Calculated properties

We ran r2SCAN meta-GGA on orthorhombic Zr6Cr3IrPt2 (Cmmm) and found that its E_f is -0.44 eV atom⁻¹.
When Cs3LaY2S6 (Cm) is calculated with HSE06 hybrid DFT (remark: doubtful: it includes the strain energy of another functional's geometry), the E_f is -2.02 eV atom⁻¹.
When tetragonal KIn3As2Te2 (P-4m2) is calculated with PET-OMat-S (machine-learned potential), the E_f is -0.42 eV atom⁻¹.
When tetragonal Sr3Sc2O5S (P4/mmm) is calculated with r2SCAN meta-GGA (remark: doubtful), the orientationally averaged effective hole mass (harmonic average) is 1.050 mₑ.